Calculated properties

1. Au1 Ca1 Sb1 (P63mc), uniaxial [1-100] strain of +2.4%, laterally clamped: sX-LDA theoretical band gap 0.0 eV
2. Cs1 I3 Zn1 (Cmc21): HSE06 theoretical smallest direct gap 4.187 eV
3. In2P2S2Te5Se (P1): PBEsol (remark: doubtful) static permittivity 20
4. As1 Ca2 Cu2 P1 (P-6m2): r²SCAN+D3(BJ) volume 19 Å³/atom
5. Ca3AlO (Pm-3m), +0.5% uniaxial strain along [110]: r2SCAN (remark: doubtful: the k-mesh, or the interpolation on it, may be too coarse; without LO-TO splitting) top optical phonon 292 cm-1
6. Ge1 Li1 Ni1 Sc1 (F-43m): rVV10 bulk modulus 98 GPa
7. Ba1 Mg1 O1 Pb2 (P4/mmm): PBEsol (remark: without LO-TO splitting) top optical phonon 323 cm-1
8. Ag1 Sc1 Se2 (I-42d), keeping the AgInSe2 lattice: r2SCAN lowest optical phonon at the zone centre (negative if imaginary) 27.26 cm⁻¹
9. WC-type VN: revTPSS density of states within about 0.4 eV of the Fermi level 0.215 states/eV per atom
10. Pd1 Sb2 Ti6 (P-62m): r2SCAN density of states within about 0.2 eV of the Fermi level 0.763 states/eV per atom
11. Al1 O3 Y1 (P3m1), (0001) biaxial strain, ε = -1%: WC theoretical smallest direct gap 3.142 eV
12. CdMg3SeTe3 (Amm2): r2SCAN density 4.160 g/cm³, mean distance to the nearest neighbour 2.699 Å, lattice constant a 4.514 Å, lattice constant b 9.013 Å, lattice constant c 12.70 Å, mean distance from the Mg site to its 4 nearest neighbours 2.751 Å
13. SrCa2Ni3Si6 (C2/m): r2SCAN density 3.954 g/cm³, mean distance to the nearest neighbour 2.505 Å, lattice constant a 6.711 Å, lattice constant b 11.63 Å, lattice constant c 5.952 Å, β of the conventional cell 112.2 °
14. S2 Se1 Te1 Zn4 (I-4): DD-RSH-CAM theoretical smallest direct gap 2.999 eV
15. Co1 W3 (Pm-3n): r2SCAN net moment 0.6 μB/atom
16. ordered In0.5Ga0.5Bi (P-4m2): WC theoretical band gap 0.0 eV